[r2SCAN] tetragonal SnAlSc6 [P4/mmm, #123], Pb_Sn, 1 out of 4: substitutional energy = 0.5 eV
[r2SCAN] trigonal ordered Ga0.125Al0.875Sb [P3m1, #156], Ti_Al (site 3 of 7), 1 out of 21: substitutional energy = 1.0 eV
[r2SCAN] Sc7AlN8 [Pmmm], P substituting for N (site 1 of 4), 1 in 16: substitutional energy = 3.2 eV
[MACE-MPA-0+D3(BJ) (machine-learned potential)] PtZrSSe3, Sn_Zr in a sheet, 1 out of 6: substitutional energy = 2.6 eV
[r2SCAN+rVV10] tetragonal GaKPo2 [I4/mcm, #140], Pb_Ga, 1 out of 8: substitutional energy = 0.5 eV
[MACE-MPA-0 (machine-learned potential)] BaCaAg2As2 [P-3m1], Pb substituting for Ag, 1 in 8: substitutional energy = 1.2 eV
[MS1] monoclinic Bi3SbSe3Te3 [Cm, #8], As_Bi (site 1 of 3), 1 out of 12 (remark: doubtful: it includes the strain energy of another functional's geometry): substitutional energy = 0.6 eV
[r2SCAN+rVV10] trigonal AgCo2Rh [P3m1, #156], Zn_Co (next to 9 Co and 3 Rh), 1 out of 18 (remark: doubtful: it includes the strain energy of another functional's geometry): substitutional energy = -0.2 eV
[r2SCAN] tetragonal Pt9TaY2 [P4/mmm, #123], Zr_Y, 1 out of 4: substitutional energy = -0.1 eV
[r2SCAN] triclinic Ni2PtRuSi8 [P-1, #2], Co_Ni, 1 out of 6: substitutional energy = -0.3 eV
[SOGGA] tetragonal Mn2Sr2OSe2F2 [I4/mmm, #139], As_Se, 1 out of 8 (remark: doubtful: it includes the strain energy of another functional's geometry): substitutional energy = 1.2 eV
[rev-vdW-DF2] B20 AlPt [P213, #198], Ag_Pt, 1 out of 16 (remark: doubtful: it includes the strain energy of another functional's geometry): substitutional energy = 1.6 eV
[r2SCAN+rVV10] tetragonal Rh5Ru4 [I4/mmm, #139], Ni_Rh (next to 8 Rh and 4 Ru), 1 out of 15: substitutional energy = 0.4 eV
[PET-OMat-S (machine-learned potential)] tetragonal NbSc2Si2 [P4/mbm, #127], W_Sc, 1 out of 12: substitutional energy = 0.8 eV
[SevenNet-l3i5 (machine-learned potential)] Zr3InN2 [P63/mmc], C substituting for N, 1 in 12: substitutional energy = 1.4 eV
[HSE06] cubic Pd13Te3 [Fd-3m, #227], Cu_Pd (next to 1 Te), 1 out of 26: substitutional energy = 0.3 eV
[LDA] tetragonal RhSrPF [P4/nmm, #129], Ir_Rh, 1 out of 8 (remark: doubtful: it includes the strain energy of another functional's geometry): substitutional energy = 0.3 eV
[r2SCAN+rVV10] tetragonal Al7Cu [P4/mmm, #123], Ag_Cu, 1 out of 8: substitutional energy = 0.4 eV
[r2SCAN+rVV10] InGaAl2O6 [R3m], Mg substituting for Ga, 1 in 4: substitutional energy = 0.5 eV
[LDA] Hf6FeTe2 [P31m], Cl substituting for Te, 1 in 6 (remark: doubtful: it includes the strain energy of another functional's geometry): substitutional energy = 0.7 eV
[AM05] tetragonal Al4Pd3Y2Mg [P-4m2, #115], Cu_Pd (8-fold site), 1 out of 12 (remark: doubtful: it includes the strain energy of another functional's geometry): substitutional energy = 1.5 eV
[r2SCAN+SOC] cubic NiRuSc2 [Fm-3m, #225], Zr_Sc, 1 out of 16: substitutional energy = 0.0 eV
[LDA] CuAu-type IrNb, Sb_Nb, 1 out of 16 (remark: doubtful: it includes the strain energy of another functional's geometry): substitutional energy = 1.2 eV
[r2SCAN] rhombohedral GaSc3O6 [R-3, #148], Cd_Sc, 1 out of 12: substitutional energy = 8.5 eV